When C40 CrSi2 (P6222) (-1% uniaxial strain along [11-20]) is calculated with PET-MAD-S 1.6 (machine-learned potential), the strain energy is 1.367 meV per atom and the σ (uniaxial, tension positive) is -3.775 GPa.
When Na1 O3 U1 (Pm-3m) is calculated with HISS, the calculated E_g is 5.10 eV.
When Ge1 S7 Sb4 (P-3m1) is calculated with r2SCAN+rVV10, the average electron effective mass is 0.23 m₀.
We ran DFT-r2SCAN on Cu3 Ni1 Ru5 (Imm2) (+1% biaxial strain parallel to (001)) and found that its average volume per atom is 12.8 Å³/atom.
We ran DFT-r2SCAN on Al1 Co5 Ir1 Mo1 (Amm2) and found that its calculated E_g is 0.00 eV.
We ran DFT-PBEsol on Ag2BiGaS4 (I-42m) and found that its average volume per atom is 23.8 Å³/atom.
When Cu3 O4 Sn1 (Fmm2) is calculated with DFT-HSE06, the calculated E_g is 0.00 eV.
When ordered Cr3Sn0.5Si0.5 (P3) is calculated with DFT (LDA) (remark: doubtful: it includes the strain energy of another functional's geometry), the ΔH_f is -0.03 eV/atom.
When Lu2 S3 (R-3m) (+2% biaxial strain parallel to (0001)) is calculated with HSE06+D3, the calculated E_g is 3.16 eV. Experiment gives unstrained Lu2 S3 (corundum, R-3c) a band gap of 3.18 eV.
When Co4 Na1 O8 Y1 (F-43m) (-2% biaxial strain parallel to (001)) is calculated with DFT-PBEsol, the strain energy is 2.243 meV per atom and the direction-averaged in-plane stress σ_ip (positive for tension) is -1.685 GPa.
When C1 V2 Zr1 (Cmcm) is calculated with rev-vdW-DF2, the ΔH_f is -0.36 eV/atom.
When Fe1 Si2 Ti2 (C2/m) is calculated with r2SCAN+rVV10 (remark: doubtful: it includes the strain energy of another functional's geometry), the ΔH_f is -0.67 eV/atom.
When Al3 Ba1 Mg1 (I-4m2) is calculated with DFT-PBEsol, the average DOS within approximately ±0.2 eV of the Fermi level is 0.355 states/eV per atom, the polycrystalline shear modulus in the Voigt-Reuss-Hill approximation is 34.51 GPa, the Hill-averaged Young's modulus is 83.70 GPa, the second-order elastic constant C11 is 80.48 GPa, the second-order elastic constant C12 is 29.33 GPa and the second-order elastic constant C13 is 32.70 GPa.
When Al3 As7 Ga4 (C2) (C2 ordering, 48% unlike pairs) is calculated with GFN1-xTB (tight binding), the average volume per atom is 23.0 Å³/atom.
We ran WC on Ag1 Al1 Si1 Te4 (I-4) (+2.4% [001] uniaxial strain, lateral dimensions fixed) and found that its calculated E_g is 1.31 eV.
When Ag3 Ga2 In1 Se6 (C2/m) is calculated with DFT-PBEsol, the ΔH_f is -0.30 eV/atom.